Computed values

Compound & Symmetry & System & Functional & Remark & Result \\
\hline
diffusion of the Ge interstitial or interstitialcy along the Σ5 (310)[001] symmetric tilt grain boundary in diamond-cubic Si & - & charge state 0 & GGA-PBEsol & not checked against measurements & migration barrier E$_m$, [001] direction 0.71 eV; migration barrier E$_m$, [1-30] direction 0.76 eV; minimum migration barrier over directions, relative to the bulk value 0.20 eV; migration barrier in the easiest direction minus the bulk's, plus the segregation energy -0.99 eV \\
bixbyite In$_2$O$_3$ & Ia-3 & interstitial F ($\mathrm{F_{i}}$), charge 0, spin 1/2, about C1 symmetry, nucleus: In with 6 O at 2.10 to 2.23 Å, 2.11 Å from the atom with the most spin & r2SCAN on HSE06 geometries & the isotropic part lacks core polarization & isotropic hyperfine coupling constant a$_{iso}$ for ¹¹⁵In -124 MHz; anisotropic ¹¹⁵In hyperfine interaction constant b (A∥ = a + 2b) -1.48 MHz \\
AlN(0001) with 75% NH$_2$ and 25% NH$_3$ on the top-layer Al sites & - & reacted SiCl4 (split into Cl3H2NSi (with NH2 from the slab, with no bond to the surface) and Cl (on Al)), adsorbed at a surface density of 1.00 × 10¹⁴ per cm² & r2SCAN on r2SCAN+rVV10 geometries & the slab has an unscreened polarization field; other products may be lower & vacuum level with the adsorbate relative to that of the adsorbate-free surface 0.94 eV \\
Al & Fm-3m & P randomly substituted for Al, 12.0 defects per 100 lattice sites & r2SCAN on PBEsol geometries & - & rough proportion of the projected density of states (PDOS) at the Fermi energy due to aluminum 81 %; rough proportion of the projected density of states (PDOS) at the Fermi energy due to phosphorus 19 % \\
a-TiO$_2$(101) (a = anatase), initially bare, with 7.8 O per nm² each replaced by 2 F & - & in-plane supercell area: 1.16 nm2 & HSE06//r2SCAN+rVV10 & a rebuilt layer, which a real surface needn't reach & highest occupied energy level of the slab with respect to vacuum -10.41 eV; lowest unoccupied state of the slab, referenced to the vacuum level -6.51 eV \\
gas-phase dissociative ionization e⁻ + ZnEt(OH) → ZnEt⁺ + OH + 2 e⁻ & - & - & PBE0-D3(BJ)//ωB97X-D3(BJ) & not checked against measurements & 0 K thermochemical threshold energy 11.14 eV \\
hexagonal La$_2$O$_3$ & P-3m1 & vacancy–vacancy defect pair (VLa–VO), charge -2, spin 1/2, on the O site with 4 La at a mean 2.39 Å, about Cs symmetry, nucleus: O with 4 La at 2.34 to 2.42 Å, 2.34 Å from the atom with the most spin, mean of 2 alike & HSE & - & isotropic hyperfine parameter a for ¹⁷O -3.28 MHz; uniaxial hyperfine constant b of the oxygen-17 nucleus (A∥ = a + 2b) -1.56 MHz; ¹⁷O quadrupole coupling constant -0.53 MHz; asymmetry parameter of the electric-field-gradient (EFG) tensor 0.30; Voronoi spin population of the atom 0.058 electrons; p-projected spin magnetization within the atom's PAW sphere 0.003 electrons \\
AlMe3 adsorbed on Si0.5Ge0.5(100)-(2×1), with one H on each dimer atom & - & molecular adsorption, coverage 0.82 nm⁻² & RPBE-D3//r2SCAN+rVV10 & not checked against measurements; one random arrangement of the alloy; counts from the monomer, though the vapour can be largely dimers; at best metastable, as a reacted form is lower in r2SCAN+rVV10 & electronic adsorption energy ΔE$_{ads}$, exothermic negative -0.48 eV \\
gaseous WO2S⁺ & - & doublet, cation of: dioxosulfidotungsten & ωB97X-D3(BJ) & - & q$_{Hirshfeld}$(W) 1.15 e; Hirshfeld charge q(O) per atom -0.19 e; q$_{Hirshfeld}$(S) 0.23 e; unpaired spin population on tungsten from Hirshfeld analysis -0.03; Hirshfeld spin population per O atom 0.06; unpaired spin population on sulfur from Hirshfeld analysis 0.90 \\
reaction Co(iPr-amd)2* + O* → Co(CH3CH(CH2)NC(CH3)NCH(CH3)CH3)(iPr-amd)* + OH* on Co(0001) & - & iPr-amd: N,N'-diisopropylacetamidinate & r2SCAN+rVV10//rev-vdW-DF2 & this method puts whole depositions too far uphill; its magnetic state may differ from rev-vdW-DF2's & Δ$_r$E for separately adsorbed species -0.48 eV \\
Cu2O(100) with 5.6 bridging OH per nm² (a model of copper's native oxide) & - & reaction O-H* + MoCl5 → O-MoCl4* + HCl at a full inhibitor layer of acetic acid (bound by AcOH + OH* → C2H3O2* + H2O; 5.6 per nm²), less one molecule per cell,, 1.43 nm² cell, gas at 10 Pa & transition-state theory on optB88-vdW//r2SCAN+rVV10 & not checked against measurements; an unconfirmed saddle; with estimated vibrations & Arrhenius activation energy for reaction from the adsorbed state (400 °C) 1.08 eV; log10 of the rate constant from the adsorbed state in s⁻¹ at 400 °C 5.1; log10 of the reactive uptake coefficient at 400 °C -4.6 \\
4H-SiC & P6$_3$mc & substitutional O on the C site (OC), 4H polytype, 0 charge state, C site with 4 Si neighbors at 1.89 Å & r²SCAN & - & 2-atom average of the Si net atomic charge (Bader) at 1.7 Å from the defect center 2.84 e; 2-atom average of the Si net atomic charge (Bader) at 2.4 Å from the defect center 2.07 e; 4-atom average of the C net atomic charge (Bader) at 2.7 Å from the defect center -2.75 e; net Bader charge of one carbon atom located 3.0 Å from the centre of the defect -2.66 e; 2-atom average of the Si net atomic charge (Bader) at 3.0 Å from the defect center 2.74 e; 3-atom average of the C net atomic charge (Bader) at 3.1 Å from the defect center -2.69 e \\